interstitial O near the interface of SiO2 on the polar faces of 4H-SiC (model 3), 0.3 Å into the 4H-SiC from interface 1, the Si face, (0001), of 4H-SiC against SiO2, bonded to 2 Si at charge 0, bonded to 2 Si at charge -2 / TASK (remark: one site in one model; shallow levels aren't counted; the defect moves or rebonds away from this site; its depth differs with its charge) / stable charge with the Fermi level at the VBM of 4H-SiC: 0.00 e / stable charge with the Fermi level at the CBM of 4H-SiC: -2 e